{"formula": "PbCuPt₂O₆", "sg": "Cmmm, orthorhombic", "xc": "PBEsol+SOC", "remark": "doubtful: the average over energy may be far from the value at the Fermi level itself, and can even change the other way", "mean density of states in a window of roughly ±0.2 eV centred on EF [states/eV per atom]": 0.514}
{"formula": "Pt₅Ge", "sg": "C2/m, monoclinic", "xc": "BEEF-vdW", "mean density of states in a window of roughly ±0.2 eV centred on EF [states/eV per atom]": 0.673}
{"formula": "Ni₂AuSn", "sg": "F4̄3m, cubic", "xc": "DFT (LDA)", "mean density of states in a window of roughly ±0.2 eV centred on EF [states/eV per atom]": 0.605, "⟨vF⟩ [10⁵ m/s]": 5.952}
{"formula": "TiW₅Ge₂", "sg": "P4̄m2, tetragonal", "case": "at 12 GPa", "xc": "DFT (r2SCAN)", "mean density of states in a window of roughly ±0.2 eV centred on EF [states/eV per atom]": 0.387}